DFT results

niobium zirconium oxide (NbZr<sub>2</sub>O<sub>6</sub>) in P-3m1, +2.4% biaxial strain parallel to (0001)
functional: PET-OMat-S (machine-learned potential)
energy relative to the unstrained cell: 11.14 meV/atom
mean in-plane stress, positive in tension: 6.661 GPa

tetragonal tungsten trioxide in P4/ncc, uniaxially strained by -3% along [110]
functional: CHGNet 0.3.0 (machine-learned potential)
remark: doubtful
energy relative to the unstrained cell: 12.57 meV/atom
uniaxial stress, positive in tension: -7.251 GPa

indium aluminum phosphide (InAlP<sub>2</sub>) in P-4m2, +1% axial strain along [110] at fixed cross-section
functional: GGA-PBE
energy relative to the unstrained cell: 0.645 meV/atom
uniaxial stress, positive in tension: 1.060 GPa

Ge<sub>5</sub>Sn in P2/m, -1.2% biaxial strain parallel to (001)
functional: GFN1-xTB (tight binding)
energy relative to the unstrained cell: 2.842 meV/atom
mean in-plane stress, positive in tension: -1.494 GPa

magnesium zinc selenide (MgZn<sub>3</sub>Se<sub>4</sub>) in P3m1, +3% biaxial strain parallel to (0001)
functional: PET-OMAD-S (machine-learned potential)
energy relative to the unstrained cell: 13.68 meV/atom
mean in-plane stress, positive in tension: 3.015 GPa

LiScAs2O7 in C2, -2.4% uniaxial strain along [100]
functional: PET-OMAD-S (machine-learned potential)
energy relative to the unstrained cell: 2.153 meV/atom
uniaxial stress, positive in tension: -2.254 GPa

rock-salt lanthanum phosphide, -1.2% biaxial strain parallel to (001)
functional: PET-OMat-S (machine-learned potential)
energy relative to the unstrained cell: 4.478 meV/atom
mean in-plane stress, positive in tension: -2.204 GPa

Ge<sub>9</sub>Si in I-4m2, +1.2% biaxial strain parallel to (001)
functional: Tersoff (force field)
energy relative to the unstrained cell: 3.030 meV/atom
mean in-plane stress, positive in tension: 1.781 GPa